First-principles data

According to r2SCAN, the monoclinic CsCuAs (010) surface [C2/m, #12] (film thickness 6.2 Å) (remark: doubtful: the gap is so narrow that the bands may be crossed or inverted) has a computed lowest direct bandgap of 0.212 eV.
At the HSE06@PBE level, the (11-20) surface of Zn3S2Se [P3m1] (7.7 Å film) shows a computed lowest direct bandgap of 3.353 eV.